DFT results

With PBEsol, we obtain for MgZnO2 [Pmc21] (-2% uniaxial strain along [100]) an average volume per atom of 11.8 Å³ per atom. Calculations on Cd3S2Se [I-4m2] with HSEsol yield a theoretical bandgap of 1.76 eV.